Computed values

* Co<sub>6</sub>PtRh (P4/mmm, #123), (100) biaxial strain, ε = -1.5%: r2SCAN density of electronic states g(E) within roughly 0.2 eV on either side of the Fermi level 0.718 states/eV per atom, spin polarization near the Fermi level -60.45 %, maximum site-projected spin moment 2.044 μB
* LiNaNb<sub>2</sub>S<sub>4</sub> (P-3m1, #164): PBEsol lowest Γ-point phonon frequency excluding acoustic modes (imaginary reported as negative) 57.16 1/cm, average high-frequency dielectric constant 11.44, mean long-wavelength refractive index 3.383
* potassium niobate (KNbO<sub>3</sub>) (Pm-3m, #221), at a pressure of 12 GPa: WC (remark: doubtful) harmonic average of the effective mass of holes over crystal directions 1.394 m₀
* Ir<sub>7</sub>Pb<sub>6</sub>Y<sub>4</sub> (Im-3m, #229): PET-OMAD-S (machine-learned potential) polycrystalline longitudinal sound velocity 3.911 km/s, v<sub>t</sub> (polycrystal) 2.119 km/s, elastic-constant Debye temperature T<sub>D</sub> 258.8 K